{"compound": "rhombohedral ordered Sn0.5Ge0.5Te", "space_group": "R3m, #160", "system": "Ho substituting for Sn, under the most favorable growth conditions for the defect", "method": "r2SCAN+rVV10 with HSE06 band edges", "remark": "further charges may be stable", "midgap formation energy [eV]": 1.10}
{"compound": "Ba2Cu2HfSe5", "space_group": "C2/m", "system": "(10-1) surface, ending in Cu over Se", "method": "r2SCAN+rVV10", "half the trace of the surface stress tensor (tensile positive) [N/m]": 0.2}
{"compound": "monoclinic copper zinc silicon sulfide (Cu2ZnSiS4)", "space_group": "Pc, monoclinic", "system": "Mg_Cu center, at (0, 0.15, 0) on Wyckoff site 2a, growth optimized to form this defect", "method": "r2SCAN with HSE06 band edges", "remark": "further charges may be stable", "midgap formation energy [eV]": 1.12}
{"compound": "monoclinic ZnAsF5", "space_group": "C2/c, monoclinic", "system": "V_F center, 8f site at (0.22, 0.42, 0.46), most favorable growth conditions for the defect", "method": "r2SCAN with HSE06 band edges", "remark": "further charges may be stable", "midgap formation energy [eV]": 0.39}
{"compound": "monoclinic C15H13F", "space_group": "Cc, monoclinic", "system": "electron trapped by its own lattice distortion", "method": "r2SCAN+rVV10", "energy gain upon self-trapping [eV]": 0.06, "depth of the level below the bottom of the conduction band [eV]": 0.35, "distortion energy E_dist [eV]": 0.29}
{"compound": "tetragonal Al2CS", "space_group": "P-4m2, tetragonal", "system": "C_S center", "method": "r2SCAN with HSE06 band edges", "no. of unpaired e⁻ (charge 0)": 2, "no. of unpaired e⁻ (charge -1)": 1}
{"compound": "hexagonal Zr6FeGa2 intermetallic", "space_group": "P-62m, hexagonal", "system": "(0001) surface plane, top layer a half-occupied layer of Zr3Fe, then Zr3Ga2", "method": "DFT (r2SCAN)", "half the trace of the surface stress tensor (tensile positive) [N/m]": 1.5}
{"compound": "trigonal mercury cadmium telluride (HgCdTe2)", "space_group": "P3m1, trigonal", "system": "(10-10) surface plane, top layer a half-occupied layer of HgTe, then CdTe, from the bulk band edges", "method": "hybrid DFT (HSE06)", "EA [eV]": 4.8}